We ran optB86b-vdW on carbon dioxide (Cmce, orthorhombic) (at p = 1 GPa) and found that its hole conductivity effective mass (directional harmonic mean) is 2.589 m0.